Calculated properties

We ran r²SCAN+rVV10 on BuSH adsorbed on α-quartz SiO2(0001) with 9.7 geminal silanols per nm² (coverage 0.70 per nm², intact) (remark: this method missed its lab check) and found that its E$_{slab}$+ads − E$_{slab}$ − E$_{ads}$,free is -0.51 eV.